crystal; case; functional; remark; decelerating force on the departing fragment at 13.28 fs [eV/Å]; decelerating force on the departing fragment at 24.21 fs [eV/Å]; decelerating force on the departing fragment at 37.84 fs [eV/Å]; decelerating force on the departing fragment at 51.91 fs [eV/Å]; decelerating force on the departing fragment at 67.86 fs [eV/Å]; decelerating force on the departing fragment at 85.69 fs [eV/Å]
initially bare amorphous HfO2, then modified (O replaced by 2 F: 0.8 per nm²); recoil ejection of HfF from the surface, kick along the outward normal to the group HfF as a whole with ligands that it shared with its neighbours, which has 5 Hf-O and 1 F-Hf bonds to the surface and whose Hf lies 1.08 Å below the highest atom, 1.19 nm² cell at 0 K, one trajectory after a recoil of 20.49 eV, the departing fragment being the kicked atoms with any ligands that hung on them, less any that have broken away; r2SCAN molecular dynamics; a learned potential made the glass; 5.97; 5.04; 4.47; 3.59; 4.29; 6.56